Computed values

Crystal, Symmetry, Case, Functional, Average volume per atom [Å3/atom]
ordered In₀.₇₅Al₀.₂₅P₀.₅Sb₀.₅, Amm2, -, DFT-PBEsol, 28.4
Ca₃Ag₄In₂, C2/m, +1.2% uniaxial strain along [100], SevenNet-l3i5 (machine-learned potential), 25.0
Zn₅In₂O₈, I4̄m2, -, SevenNet-0 (machine-learned potential), 14.1
ScBr₂I, P6₃/mmc, -, DFT-PBEsol, 30.8
Mg₄PdZn₂, R3̄m, -, HISS, 18.8
TiW₂Cu, P4mm, -, DFT (r2SCAN), 15.0
K2PbMo2O8, R-3m, -, DFT (r2SCAN), 16.7
FeCo₆Pt₇, C2/m, -, PET-OMat-S (machine-learned potential), 13.5